Computed values

With PBEsol ΔSCF on r²SCAN+rVV10 geometries, we obtain for a surface Hf atom (bonded to 4 O, and to 2 F of the adsorbate; 0.8 Å below the adsorbate-free surface's top heavy atom) beside reacted SiF4 (split into F3Si (on Hf and O) and F (on Hf)) on bare (001) surface of monoclinic HfO₂ (surface coverage 0.95 nm⁻²) (remark: its lab check passed, but had no case like this; the surface is metastable, as it has a lower form; other products may be lower; less sure for a transition metal in a compound) a Hf 4f7/2 binding energy shift relative to the substrate peak of 0.32 eV.